Computed values

Q: What does HSE06@PBE give for aluminum tantalate (I4_1md, no. 109)?
A: The theoretical largest eigenvalue gap in the neighborhood of the Fermi level is 4.569 eV and the theoretical electronic gap between occupied and empty levels is 4.569 eV.

Experiment gives undoped ZnGeP2 (I-42d) a band gap of 2.1 eV (single crystal, 300 K).
Task: estimate the GGA-PBEsol result for a neutral Cu interstitial defect in chalcopyrite-type zinc germanium phosphide (cell size N_atoms = 32).
Answer: theoretical largest eigenvalue gap in the neighborhood of the Fermi level 0.632 eV and theoretical electronic gap between occupied and empty levels 0.000 eV

Q: What does GGA-PBEsol give for a substitutional Zn impurity at the Al site in ordered In0.75Al0.25N (Pm, no. 6) (site fraction 1/4)?
A: The theoretical largest eigenvalue gap in the neighborhood of the Fermi level is 0.369 eV and the theoretical electronic gap between occupied and empty levels is 0.000 eV.

Q: What does mBJ give for Ge3Si3N8 (R3)?
A: The theoretical largest eigenvalue gap in the neighborhood of the Fermi level is 3.874 eV and the theoretical electronic gap between occupied and empty levels is 3.874 eV.